{"compound": "gas-phase dissociative electron attachment e⁻ + ZrCl3(NMe2) → ZrCl2(NMe2)⁻ + Cl", "method": "ωB97M-V//ωB97X-D3(BJ)", "remark": "not checked against measurements", "thermochemical threshold E_th(0 K) [eV]": 4.17}